Simulation summary

Within r2SCAN+rVV10, C$_{2}$H$_{7}$N$_{9}$O$_{3}$ (P$\bar{1}$) is found to have a mean Bader charge (C) of 1.10 e, a mean Bader charge (H) of 0.58 e, a mean Bader charge (O) of -0.88 e and a mean Bader charge (N) of -0.40 e.